DFT results

When Cr on Hf's site in monoclinic HfO2 (space group P21/c) (charge +2, spin 1, about C1 symmetry, nucleus: O with 1 Cr at 1.65 Å and 2 Hf at 2.30 to 2.81 Å, 1.65 Å from the atom with the most spin) is calculated with r2SCAN on HSE06 geometries (remark: a lower, rearranged state exists; in a test radical the isotropic part was over 25% off the all-electron value), the isotropic hyperfine interaction with the oxygen-17 nucleus is 0.45 MHz and the ¹⁷O anisotropic hfi parameter (A∥ − a)/2 is 5.60 MHz.